Crystal, Symmetry, Case, Method, Result
BaSr3Bi2O, I4mm, at 600 K, r2SCAN+rVV10, phonon thermal conductivity (κph) 1.2 W m-1 K-1; isotope-pure lattice thermal conductivity (LTC) 1.2 W m-1 K-1; phonon thermal conductivity κph in grains of size 100 nm 1.0 W m-1 K-1; lattice contribution to the thermal diffusivity 0.99 mm²/s; isochoric heat capacity per unit volume 1.26 MJ/(m³ K); Cv-weighted anharmonic phonon linewidth as % of frequency 6.0
AlSe, "P63/mmc, No. 194", at T = 600 K, r2SCAN+rVV10, lattice thermal conductivity (κl) along [100] 16 W m-1 K-1; phonon thermal conductivity along b 16 W m-1 K-1; LTC along the c-axis 0.97 W m-1 K-1